Simulation summary

According to HSE06, As on the N site adjacent to a vacancy on the N sublattice (AsN–VN) in wurtzite gallium(III) nitride (P63mc, No. 186) (charge 0, spin 1/2, about Cs symmetry, nucleus: Ga with 2 N at 1.96 to 1.97 Å, 1 As at 2.31 Å and 1 Ga at 2.61 Å, 3.15 Å from the atom with the most spin) has a CQ(⁶⁹Ga) of 13.9 MHz, an electric field gradient asymmetry parameter of 0.05, a net unpaired spin inside the atomic Voronoi polyhedron of 0.143 electrons, a net s-electron spin within the atom's projector augmented-wave sphere of 0.054 electrons, a p-orbital spin population in the atom's PAW sphere of 0.049 electrons and a d-orbital spin population in the atom's PAW sphere of 0.007 electrons.